r2SCAN+rVV10 predicts that TaPd$_2$ (space group Immm) has a heat of formation of -0.5 eV per atom. r²SCAN gives GaAl2C (space group P63/mmc) a heat of formation of 0.0 eV per atom. r²SCAN gives Ca$_3$MgB$_8$O$_{16}$ (space group P2$_1$) a heat of formation of -2.9 eV per atom. r²SCAN gives LiAl$_3$SiAs$_2$ (space group P3m1) a heat of formation of -0.4 eV per atom. r²SCAN gives Na2LiTaNb2O6 (space group Cmcm) a heat of formation of -2.5 eV per atom. r2SCAN+U predicts that WMo$_2$O$_6$ (space group P4$_2$nm) has a heat of formation of -2.1 eV per atom. r²SCAN gives BaCd$_2$P$_2$ (space group P-3m1) a heat of formation of -0.8 eV per atom. r²SCAN predicts that LiBa$_4$AgRe$_2$N$_8$ (space group Pm) has a heat of formation of -0.8 eV per atom. When CaHfO3 (Pnma) is measured, the formation enthalpy is -433 kcal/mol (298 K). HSE gives orthorhombic CaHfO$_3$ (space group Pnma) a heat of formation of -3.5 eV per atom. r2SCAN+rVV10 gives LiGaAlSnSb (space group R3m) a heat of formation of -0.2 eV per atom. r²SCAN predicts that Ca$_2$Ge$_3$O$_8$ (space group R-3m) has a heat of formation of -2.3 eV per atom. r2SCAN+rVV10 predicts that Cs3Rb6Tl3Re12Te29Se (space group R3) has a heat of formation of -0.5 eV per atom. r²SCAN gives Sc$_7$Ni$_2$Ga (space group Cmc2$_1$) a heat of formation of -0.3 eV per atom. r²SCAN predicts that LiZnGe (space group Pnma) (no spin) has a heat of formation of -0.2 eV per atom. r2SCAN+rVV10 predicts that Ba$_4$Bi$_2$Cd$_2$O$_{10}$(O$_2$) (space group P1) has a heat of formation of -1.9 eV per atom. r2SCAN+rVV10 predicts that ordered Hg$_{0.4}$Zn$_{0.6}$Se (space group P2$_1$) has a heat of formation of -0.6 eV per atom. r2SCAN+rVV10 gives CuMg$_2$Se$_6$ (space group Pnnm) a heat of formation of -0.6 eV per atom. r²SCAN gives zeta-Ti$_4$N$_3$ a heat of formation of -1.7 eV per atom. HSE predicts that BeSiN2 (space group Pmc21) has a heat of formation of -1.3 eV per atom. GGA-PBEsol gives Pd2Ag11Zn7 (space group P4/mmm) a heat of formation of -0.2 eV per atom. r2SCAN+rVV10 gives CaNiCo2O6 (space group Cmcm) a heat of formation of -1.7 eV per atom. r2SCAN+D4 gives Pt3Te4 (space group P-3m1) a heat of formation of -0.3 eV per atom. r²SCAN predicts that Ni15O16 (space group P-1) has a heat of formation of -1.1 eV per atom. HSE predicts that chalcopyrite Ga$_{0.5}$Al$_{0.5}$As has a heat of formation of -0.5 eV per atom.